compound	space group	case	method	calculated band gap [eV]
RbAu5	P6/mmm	+1.8% shear strain between [1-100] and [11-20]	r2SCAN meta-GGA	0.00